Crystal & Symmetry & Theory & Remark & Result \\
\hline
RbNaH2Cl4 & I422 & r2SCAN meta-GGA & - & lowest zone-centre optic mode frequency (negative when imaginary) -65.88 cm^-1; average ε∞ 2.485; orientationally averaged refractive index in the long-wavelength limit 1.576; birefringence n∥ − n⊥ relative to the optic axis -0.130 \\
Ag3SbO4 & P-43n & HSE12 & doubtful & computed lowest direct bandgap 1.320 eV \\